Computed values

At the r2SCAN+U level, TlCoF4 (C2/c) shows a distance to the next valence band of its spin of 0.72 eV.
According to r²SCAN, Na3USn2S6 (C2/m) has a distance to the next valence band of its spin of 0.00 eV.
According to r2SCAN+U, LiVMoO4Cl (P21/m) has a distance to the next valence band of its spin of 0.01 eV.
At the r2SCAN+rVV10 level, Ba2GaTiS5 (Cmc21) shows a distance to the next valence band of its spin of 1.56 eV.
According to r2SCAN+U+rVV10, K2Fe2O(C2O4)2Cl2·4H2O (Fdd2) has a distance to the next valence band of its spin of 0.00 eV.
According to r²SCAN, Dy5Tc2O12 (C2/m) has a distance to the next valence band of its spin of 0.05 eV.
According to r²SCAN, Ra2EuBiO6 (C2/m) has a distance to the next valence band of its spin of 0.01 eV.
According to r2SCAN+rVV10, TlGdMnSe3 (Cmcm) has a distance to the next valence band of its spin of 0.15 eV.
According to r2SCAN+U, CaCo2O4 (Cmcm) has a distance to the next valence band of its spin of 0.00 eV.
According to r²SCAN, Fe2CrSe4 (Cm) has a distance to the next valence band of its spin of 0.06 eV.
According to r2SCAN+rVV10, K2CuBr4 (P4/mmm) has a distance to the next valence band of its spin of 0.58 eV.
At the r2SCAN+rVV10 level, Tl3Y2PuTe6 (C2/m) shows a distance to the next valence band of its spin of 0.20 eV.